Computed values

Br$_6$CdIrRb in No. 149 / HISS (remark: doubtful) / conduction-band effective mass 4.04 m_0
Ba$_3$Lu$_2$O$_6$ in No. 139 / r²SCAN+D3(BJ)-ATM / conduction-band effective mass 1.13 m_0
BeGeN$_2$ in No. 122 / PBEsol (remark: doubtful) / conduction-band effective mass 0.37 m_0
Sc5InN6 in P-3m1 / HSE06 / conduction-band effective mass 0.38 m_0
LiN3 in R-3m / WC / conduction-band effective mass 1.66 m_0
SnBiO2I in I4mm / rev-vdW-DF2 / conduction-band effective mass 0.25 m_0
HgMg$_4$Te$_5$ in No. 160 / HSE06 / conduction-band effective mass 0.14 m_0
Mg4SnS5 in Immm / HSE06 / conduction-band effective mass 0.36 m_0